We ran DFT-r2SCAN on the (310) surface of Cu2Al (Cmcm) and found that its work function is 4.5 eV. We ran DFT-r2SCAN on the (100) surface of Pt3Ga2Si4 (C2/m) and found that its work function is 4.9 eV. When a FeCoB8(111) slab (P2/m, No. 10) is calculated with DFT-r2SCAN, the work function is 5.0 eV. When a Sc2TaN2(210) slab (P4/nmm, No. 129) is calculated with DFT-r2SCAN, the work function is 2.9 eV. We ran DFT-r2SCAN on a Nb20C15O4(001) slab (P2/m, No. 10) and found that its work function is 6.5 eV. We ran DFT-r2SCAN on a TaSiP(001) slab (P4/nmm, No. 129) and found that its work function is 5.4 eV. We ran DFT-r2SCAN on a Hf5Nb2C6O2(0001) slab (R-3m, No. 166) and found that its work function is 5.1 eV. We ran DFT-r2SCAN on the (10-11) surface of ScTaN2 (P63/mmc) and found that its work function is 3.5 eV. We ran DFT-r2SCAN on a TaMoN2(10-10) slab (P63/mmc, No. 194) and found that its work function is 4.7 eV. We ran DFT-r2SCAN on a Ni3Ga3Ge2(10-11) slab (R-3m, No. 166) (without spin polarization) and found that its work function is 4.7 eV. When a fluorite-type CuAl2(210) slab is calculated with DFT-r2SCAN, the work function is 4.3 eV. When a Hf11Au6N6(001) slab (Pmmn, No. 59) is calculated with DFT-r2SCAN, the work function is 4.1 eV. We ran DFT-r2SCAN on a Ta17Zn5(001) slab (P2/m, No. 10) and found that its work function is 4.3 eV. We ran DFT-r2SCAN on a Heusler Pd2TiSn(111) slab (Fm-3m, No. 225) and found that its work function is 4.8 eV. When a Ti4ZnN2(023) slab (Cmcm, No. 63) is calculated with DFT-r2SCAN, the work function is 3.6 eV. When a HfRe(311) slab (Fd-3m, No. 227) is calculated with DFT-PBEsol, the work function is 3.8 eV. When a MAB phase Mo2AlB2(041) slab (Cmmm, No. 65) is calculated with DFT (LDA), the work function is 4.8 eV. We ran DFT-r2SCAN on the (100) surface of Cu17AlP9 (I-4m2) and found that its work function is 5.0 eV. We ran DFT-r2SCAN on a Hf3Ta2Si3N(21-30) slab (P63/mcm, No. 193) and found that its work function is 4.5 eV. When a ScNbFeAl3(11-20) slab (R-3m, No. 166) is calculated with DFT-r2SCAN, the work function is 4.2 eV. We ran DFT-r2SCAN on a Zr3Ga(100) slab (Pmma, No. 51) and found that its work function is 3.8 eV. We ran DFT-r2SCAN on a Ta5WCrC5(100) slab (Cmmm, No. 65) and found that its work function is 4.0 eV. We ran DFT-r2SCAN on a Sr4ON2(10-2) slab (P2/m, No. 10) and found that its work function is 1.9 eV. When the (010) surface of Sc2InO (Cmcm) is calculated with r²SCAN+rVV10, the work function is 4.6 eV.